compound  case  theory  remark  mean ICOHP of the intact In–P back bonds before modification, for surface In bonded to 1 H of the added atoms [eV]  post-modification mean ICOHP of surviving back bonds to P at surface In bonded to 1 added H [eV]
InP(110) surface carrying 5.4 adsorbed hydrogen atoms per nm², with no adsorbates beforehand  1.47 nm^2 surface supercell  r²SCAN+rVV10  from a provisional projection  -4.89  -4.23